Within HSE06, PNO [I212121] is found to have a calculated smallest direct gap of 7.223 eV.
Within r2SCAN+D4, monoclinic BaSrZnTeO6 [Cm, No. 8] is found to have a volume of 13 Å³ per atom.
hexagonal La2Ni3Ge [P-6m2, No. 187] was studied in MACE-MPA-0 (machine-learned potential), where its formation energy equals -0.5 eV per atom.
monoclinic ordered In0.5Ga0.5As0.25P0.5Sb0.25 [P2, No. 3] (at 1.5 GPa) was studied in HSEsol, where its calculated smallest direct gap equals 0.590 eV.
Within r2SCAN, orthorhombic Al6PSb5 [Pmm2, No. 25] is found to have a volume of 28 Å³ per atom.
tetragonal HfRhPdZn [I-4m2, No. 119] was studied in PBEsol, where its lowest optical phonon at the zone centre (negative if imaginary) equals 131.8 cm⁻¹.
Within PBEsol, trigonal ordered Ca2BO3Br0.5Cl0.5 [P3m1, No. 156] is found to have an elastic Debye temperature of 420.2 K.
Within HSE06, tetragonal CdSnZn2Te4 [I-4, No. 82] (-1.5% uniaxial strain along [001]) is found to have a lattice constant a of 6.622 Å, a lattice constant c of 12.51 Å, a density of 5.281 g/cm³, a mean distance to the nearest neighbour of 2.744 Å, a shortest distance from Sn to its first shell of neighbours of 3.081 Å and a longest distance from Sn to its first shell of neighbours of 3.081 Å.
Ca2ZnAl3 [R-3m] was studied in PBEsol, where its volume equals 20 Å³ per atom.
cubic K3TlBr4 [Pm-3m, No. 221] was studied in PBEsol, where its longitudinal speed of sound in a polycrystal equals 2.699 km/s, its transverse speed of sound in a polycrystal equals 1.448 km/s and its elastic Debye temperature equals 146.9 K.
Within HSE06, tetragonal MoGaAs [P4/nmm, No. 129] is found to have a density of states within about 0.2 eV of the Fermi level of 0.060 states/eV per atom.
trigonal ordered Mg0.625Hg0.375S [P3m1, No. 156] was studied in r2SCAN, where its lowest optical phonon at the zone centre (negative if imaginary) equals 17.72 cm⁻¹.
CuPt-ordered In0.5Al0.5P [R3m, No. 160] (-1% uniaxial strain along [0001]) was studied in PBEsol on HSE06 bands with spin–orbit coupling (remark: doubtful), where its hole mobility at 300 K (along the stress) equals 63.76 cm²/(V s).
triclinic BaAg2HfSeS3 [P1, No. 1] was studied in r2SCAN, where its longitudinal speed of sound in a polycrystal equals 3.059 km/s, its transverse speed of sound in a polycrystal equals 1.496 km/s and its elastic Debye temperature equals 168.7 K.
tetragonal Ca2ScO3Cl [P4/nmm, No. 129] (on the lattice of Sr2ScO3Cl) was studied in M06, where its calculated smallest direct gap equals 6.184 eV.
tetragonal CaY2SnN [P4/mmm, No. 123] was studied in r2SCAN, where its volume equals 22 Å³ per atom.